{"formula": "La2Si2O7 with an amorphous structure", "case": "one triplet O2 molecule, min.-energy site, 1 cell, d(center–nearest atom) = 2.35 Å in pristine glass, min. contact d(O···O) = 2.45 Å", "xc": "PBE0-D3(BJ) on r²SCAN+rVV10 geometries", "remark": "not checked against measurements; a learned potential made the glass; the search can miss sites where the gas takes an electron or reacts", "solution energy (from the free gas, negative if bound) [eV]": 0.55}
{"formula": "amorphous GeS2 with one added Co atom", "case": "q = +1 e, Fermi level in mid-gap, arithmetic mean over the global-minimum sites of the cells", "xc": "DD-PBE0 on r²SCAN geometries", "remark": "not checked against measurements; a learned potential made the glass; the guest binds to a flaw of the glass in some cells", "solution energy (against a free Co atom) [eV]": -3.58}
{"formula": "ZrB2", "sg": "P6/mmm, hexagonal", "case": "bismuth atom occupying a boron lattice site (Bi_{B}), element-rich limits at μ_i = μ_i(pure element) or where a vacancy formation energy reaches zero, other compounds neglected", "xc": "optB86b-vdW on r²SCAN geometries", "remark": "not checked against measurements; may not be converged with the cell's size", "solution energy (Zr-rich, Bi from bulk Bi) [eV]": 8.24, "solution energy (B-rich, Bi from bulk Bi) [eV]": 9.82}
{"formula": "amorphous Sc2O3 with one added Ir atom", "case": "charge 0 e, most stable site in each amorphous cell, cell-averaged", "xc": "r²SCAN", "remark": "not checked against measurements; a learned potential made the glass", "solution energy (against bulk Ir) [eV]": 3.56, "solution energy (against a free Ir atom) [eV]": -3.54}
{"formula": "isolated W atom dissolved in borosilicate glass (B/Si = 4/15)", "case": "q = +1 e, Fermi level in mid-gap, arithmetic mean over the global-minimum sites of the cells", "xc": "DD-PBE0 on r²SCAN geometries", "remark": "not checked against measurements; the glass is a bond-switching model", "solution energy (against a free W atom) [eV]": -1.43}
{"formula": "OsAl", "sg": "Pm-3m, cubic", "case": "cadmium atom occupying an aluminum lattice site (Cd_{Al})", "xc": "r²SCAN", "remark": "not checked against measurements", "solution energy (against bulk Cd and bulk Al) [eV]": 3.54}
{"formula": "TiSi2O6 with an amorphous structure", "case": "one CO molecule, energetically preferred site in one glass model, centered 3.06 Å from the nearest atom of the unperturbed network, closest approach C–O at 2.88 Å", "xc": "r²SCAN on r²SCAN+rVV10 geometries", "remark": "not checked against measurements; a learned potential made the glass", "solution energy (from the free gas, negative if bound) [eV]": -0.08}
{"formula": "Mo2C", "sg": "Pbcn", "case": "Be on Mo's site, rich limits set by the pure elements or spontaneous vacancies, ignoring other compounds", "xc": "PBEsol on r²SCAN geometries", "remark": "not checked against measurements", "solution energy (Mo-rich, Be from bulk Be) [eV]": 1.37, "solution energy (C-rich, Be from bulk Be) [eV]": 1.07}
{"formula": "Ni2Al3", "sg": "P-3m1, trigonal", "case": "titanium atom occupying an aluminum lattice site (Ti_{Al}), lowest of the nonequivalent sites, elemental-reference or zero-vacancy-energy bounds for the rich limits, equilibrium with other compounds disregarded", "xc": "r²SCAN", "remark": "not checked against measurements", "solution energy (Ni-rich, Ti from bulk Ti) [eV]": -0.37, "solution energy (Al-rich, Ti from bulk Ti) [eV]": 0.70}
{"formula": "Ta2C", "sg": "P-3m1", "case": "interstitial Ir", "xc": "PBEsol on r²SCAN geometries", "remark": "not checked against measurements", "solution energy (against bulk Ir) [eV]": 5.15}
{"formula": "NbC", "sg": "Fm-3m, cubic", "case": "vanadium atom occupying a niobium lattice site", "xc": "r²SCAN", "remark": "not checked against measurements", "solution energy (against bulk V and bulk Nb) [eV]": 0.56}
{"formula": "interstitial Ir in densified vitreous SiO2", "case": "charge 0 e, most stable site in each amorphous cell, cell-averaged", "xc": "HSE06 on r²SCAN geometries", "remark": "not checked against measurements; the glass is a bond-switching model", "solution energy (against a free Ir atom) [eV]": -1.74}
{"formula": "AuAl2", "sg": "Fm-3m", "case": "Rh on Al's site, rich limits set by the pure elements or spontaneous vacancies, ignoring other compounds", "xc": "r²SCAN", "remark": "not checked against measurements", "solution energy (Au-rich, Rh from bulk Rh) [eV]": 0.42, "solution energy (Al-rich, Rh from bulk Rh) [eV]": 1.15}
{"formula": "WC", "sg": "P-6m2, hexagonal", "case": "titanium atom occupying a tungsten lattice site (Ti_{W}), element-rich limits at μ_i = μ_i(pure element) or where a vacancy formation energy reaches zero, other compounds neglected", "xc": "r²SCAN", "remark": "not checked against measurements; may not be converged with the cell's size", "solution energy (W-rich, Ti from bulk Ti) [eV]": 0.11, "solution energy (C-rich, Ti from bulk Ti) [eV]": -0.36}
{"formula": "Al", "sg": "Fm-3m, cubic", "case": "substitutional hafnium atom (Hf_{Al})", "xc": "PBEsol on r²SCAN geometries", "remark": "not checked against measurements", "solution energy (against bulk Hf) [eV]": -0.86}
{"formula": "TaB2", "sg": "P6/mmm", "case": "K on Ta's site", "xc": "RPBE on r²SCAN geometries", "remark": "not checked against measurements", "solution energy (against bulk K and bulk Ta) [eV]": 4.73}
{"formula": "amorphous As2Se3 with one added Ru atom", "case": "q = +3 e, Fermi level in mid-gap, arithmetic mean over the global-minimum sites of the cells", "xc": "DD-PBE0 on r²SCAN geometries", "remark": "not checked against measurements; a learned potential made the glass; charge or spin leaves the guest in some cells; an electronic state is unsure; the guest binds to a flaw of the glass in some cells", "solution energy (against a free Ru atom) [eV]": -4.18}
{"formula": "VN", "sg": "P-6m2, hexagonal", "case": "zinc atom occupying a vanadium lattice site (Zn_{V})", "xc": "PBEsol on r²SCAN geometries", "remark": "not checked against measurements; a structure wasn't relaxed in its final electronic state", "solution energy (against bulk Zn and bulk V) [eV]": 4.86}
{"formula": "an extra Ni atom in amorphous SnO2", "case": "charge +3, Fermi level at mid-gap, mean over cells' lowest sites", "xc": "r²SCAN+rVV10 on r²SCAN geometries", "remark": "not checked against measurements; a learned potential made the glass", "solution energy (against bulk Ni) [eV]": -3.18, "solution energy (against a free Ni atom) [eV]": -8.03}
{"formula": "HfB2", "sg": "P6/mmm", "case": "interstitial W", "xc": "optB86b-vdW on r²SCAN geometries", "remark": "not checked against measurements; may not be converged with the cell's size; it pushes an atom of B off its site", "solution energy (against bulk W) [eV]": 13.39}
{"formula": "an extra Mo atom in amorphous SrTiO3", "case": "charge +4, Fermi level at mid-gap, mean over cells' lowest sites", "xc": "HSE06 on r²SCAN geometries", "remark": "not checked against measurements; a learned potential made the glass", "solution energy (against a free Mo atom) [eV]": -6.54}
{"formula": "Ni3Si", "sg": "Pm-3m, cubic", "case": "indium atom occupying a nickel lattice site (In_{Ni})", "xc": "RPBE on r²SCAN geometries", "remark": "not checked against measurements", "solution energy (against bulk In and bulk Ni) [eV]": 1.91}
{"formula": "RhSi", "sg": "Pnma, orthorhombic", "case": "rhenium at an interstitial site (Re_{i})", "xc": "optB86b-vdW on r²SCAN geometries", "remark": "not checked against measurements; it pushes an atom of Rh off its site", "solution energy (against bulk Re) [eV]": 3.86}
{"formula": "TaN", "sg": "P-62m, hexagonal", "case": "sodium at an interstitial site (Na_{i})", "xc": "optB86b-vdW on r²SCAN geometries", "remark": "not checked against measurements; may not be converged with the cell's size", "solution energy (against bulk Na) [eV]": 9.40}